Computed values

Task: estimate the WC result for fluorite-type Al2Cu ((111)-plane biaxial strain: +0.5%).
Answer: density of states within about 0.2 eV of the Fermi level 0.283 states/eV per atom and mean Fermi velocity 11.29 10⁵ m/s

Task: estimate the DFT-PBEsol result for hexagonal tantalum molybdenum boride TaMo2B6 [P6/mmm, no. 191] ([11-20], [1-100] shear strain component = +3%).
Answer: density of states within about 0.2 eV of the Fermi level 0.478 states/eV per atom and shear stress 6.420 GPa